First-principles data

WC predicts that NiCu [Pm-3m] has a net spin moment of 0.08 μ_B/atom.